Calculated properties

Nb<sub>3</sub>TaIn<sub>2</sub>Ge<sub>4</sub>Sb<sub>2</sub> (#107)
functional: SevenNet-l3i5 (machine-learned potential)
cell volume per atom: 19.4 Å^3/atom

W<sub>2</sub>TaAg (#35)
functional: r2SCAN
cell volume per atom: 16.7 Å^3/atom

Zn<sub>3</sub>MgO<sub>4</sub> (#121), under biaxial strain of +1.2% in the (001) plane
functional: rigid-ion Morse (force field)
cell volume per atom: 11.8 Å^3/atom

Ge<sub>8</sub>SSe<sub>7</sub> (#6), under biaxial strain of +2.4% in the (001) plane
functional: rev-vdW-DF2
cell volume per atom: 24.2 Å^3/atom